HSE06 predicts that the Si_S defect in tetragonal Cu2HgSnS4 (I-42m) (25% Si) has a calculated gap between the highest occupied and lowest unoccupied levels of 0.000 eV.
optPBE-vdW predicts that hexagonal Mo3VTe8 (P-6m2) has a calculated gap between the highest occupied and lowest unoccupied levels of 0.030 eV.
TM gives the neutral As_i defect in triclinic HfZrTiPdNi3As4 (P1) (33-atom cell) a calculated gap between the highest occupied and lowest unoccupied levels of 0.000 eV.
HSE06 gives the neutral V_Ge defect (next to 1 Ge, 2 Si and 1 Sn) in triclinic Sn5Ge3Si4 (P1) (24-atom cell) a calculated gap between the highest occupied and lowest unoccupied levels of 0.000 eV.